Computed values

Calculations on As<sub>3</sub>Ba<sub>2</sub>Sr<sub>2</sub> in I2<sub>1</sub>3, no. 199 with DFT (r2SCAN) yield a modulus of rigidity (G) of 18 GPa and a Young's modulus of 46 GPa.

Calculations on BOTi<sub>3</sub> in Pmn2<sub>1</sub>, no. 31 with DFT (r2SCAN) yield a modulus of rigidity (G) of 132 GPa and a Young's modulus of 323 GPa.

Calculations on Cs<sub>18</sub>O<sub>17</sub>Ti<sub>4</sub> in P-1, no. 2 with DFT (r2SCAN) yield a modulus of rigidity (G) of 9 GPa and a Young's modulus of 23 GPa.

With DFT (r2SCAN), we obtain for Zr2RhB5 in R-3m a modulus of rigidity (G) of 169 GPa and a Young's modulus of 411 GPa.

With DFT (r2SCAN), we obtain for Hg<sub>6</sub>N<sub>8</sub>Zr<sub>13</sub> in P-3m1, no. 164 a modulus of rigidity (G) of 72 GPa and a Young's modulus of 186 GPa.

Calculations on irarsite (AsIrS) in P2<sub>1</sub>3, no. 198 with r²SCAN+rVV10 yield a modulus of rigidity (G) of 125 GPa and a Young's modulus of 307 GPa.

Calculations on Mg<sub>4</sub>O<sub>5</sub>Zn in P-1, no. 2 with DFT (r2SCAN) yield a modulus of rigidity (G) of 119 GPa and a Young's modulus of 290 GPa.

With DFT (r2SCAN), we obtain for InGaN2 in C222 a modulus of rigidity (G) of 77 GPa and a Young's modulus of 200 GPa.